{"formula": "tin dioxide (100) [P42/mnm] deposited on CaCd2Sb2(0001) [P-3m1]", "xc": "r2SCAN+rVV10 with HSE06 band edges", "VBO (SnO2 − CaCd2Sb2) [eV]": -3.71, "CBO (SnO2 − CaCd2Sb2) [eV]": -1.44}
{"formula": "yttrium fluoride (010) [Pnma] deposited on Ba5Sb4(201) [Cmce]", "xc": "r2SCAN+rVV10 with HSE06 band edges", "VBO (YF3 − Ba5Sb4) [eV]": -6.94, "CBO (YF3 − Ba5Sb4) [eV]": 2.66}
{"formula": "zinc tin antimonide (100) [I-42d] deposited on indium antimonide (100) [F-43m], lattice match 2", "xc": "r2SCAN+rVV10", "remark": "not checked against measurements", "VBO (ZnSnSb2 − InSb) [eV]": 0.14, "CBO (ZnSnSb2 − InSb) [eV]": 0.31}
{"formula": "I-42d AgGaTe2(103) on I-42d CuInTe2(103), fit 2", "xc": "r2SCAN+rVV10 with HSE06 band edges", "remark": "not checked against measurements", "VBO (AgGaTe2 − CuInTe2) [eV]": -0.15, "CBO (AgGaTe2 − CuInTe2) [eV]": 0.08}
{"formula": "I4/mmm Ba4Sb2O(001) on P-4m2 AlInP2(100) [zincblende (110)]", "xc": "r2SCAN+rVV10 with HSE06 band edges", "VBO (Ba4Sb2O − AlInP2) [eV]": 0.87, "CBO (Ba4Sb2O − AlInP2) [eV]": -0.36}
{"formula": "Pnma LaBO3(011) on Cm ScAl3N4(010) [wurtzite (11-20)]", "xc": "r2SCAN+rVV10 with HSE06 band edges", "VBO (LaBO3 − ScAl3N4) [eV]": -1.27, "CBO (LaBO3 − ScAl3N4) [eV]": 0.43}
{"formula": "barium antimonate (11-20) [P-31m] deposited on LiAlSi(100) [F-43m]", "xc": "r2SCAN+rVV10 with HSE06 band edges", "VBO (BaSb2O6 − LiAlSi) [eV]": -4.04, "CBO (BaSb2O6 − LiAlSi) [eV]": 0.36}
{"formula": "I-42d CdGeAs2(100) on I-42d CdSnP2(100), fit 3", "xc": "HSE06", "remark": "not checked against measurements", "VBO (CdGeAs2 − CdSnP2) [eV]": 0.41, "CBO (CdGeAs2 − CdSnP2) [eV]": -0.34}